Computed values

compound, system, functional, remark, onset of the O K-edge absorption (where the cross-section reaches 0.25 Mb) [eV], centroid of the O K-edge absorption (over 528 to 548 eV) [eV], peak energy of the O K-edge absorption (1st of 2 peaks) [eV], peak energy of the O K-edge absorption (2nd of 2 peaks) [eV]
a-InGaZnO4 model prepared by cooling at 3 K/ps, "O atom (neighbours Zn at 1.89 Å (which has 5 O), Zn at 1.94 Å (4 O), Zn at 1.99 Å (5 O), Zn at 2.10 Å (5 O)), defect-free, melt-quenched sample 5, broadened by 1 eV, energy scale aligned to the experimental peak of ZnO", r2SCAN with half a core hole, such values missed their lab check; a learned potential made the glass, 532.18, 539.07, 535.1, 542.3